crystal, system, theory, remark, "initial-state Si 2p core-level binding-energy shift relative to the perfect crystal, averaged over 2 atoms 3.3 Å from the defect center [eV]", "initial-state C 1s core-level binding-energy shift relative to the perfect crystal, averaged over 2 atoms 3.6 Å from the defect center [eV]", "initial-state C 1s core-level binding-energy shift relative to the perfect crystal, averaged over 2 atoms 3.8 Å from the defect center [eV]"
4H-SiC, "N-Ti pair (N(C)–Ti(Si)), 4H polytype, charge +1, on the C site with 4 Si at 1.88 to 1.90 Å and the Si site with 4 C at 1.88 to 1.89 Å", DFT-r2SCAN, such values missed their lab check, 0.41, 0.46, 0.41